[GGA-PBEsol] ordered Sn₀.₂₅Si₀.₂₅Ge₀.₅(11-20) slab (space group R3m), 6.2 Å layer with hydrogen surface passivation: ionization energy = 4.7 eV
[DFT-LDA] CsSbO₂(001) slab (space group C2/c), 4.7-Å-thick slab: ionization energy = 4.7 eV
[r2SCAN meta-GGA] ordered Ge₀.₂₅Si₀.₇₅(001) slab (space group P2/m), 6.7 Å layer with hydrogen surface passivation: ionization energy = 4.8 eV
[DFT-LDA] LiNbO3-type LiTaO₃(11-20) slab, 10.4-Å-thick slab: ionization energy = 7.0 eV